* hexagonal TaTe8V3 (space group P-6m2, no. 187), arsenic dopant on a tellurium site (site 4 of 4), 1 in 24: rVV10 (remark: doubtful) total spin magnetic moment of the cell 7.87 μB
* spinel nickel germanate, manganese dopant on a germanium site, 1 in 8: LDA+U total spin magnetic moment of the cell 35 μB, max. atomic spin moment m_s 3.579 μB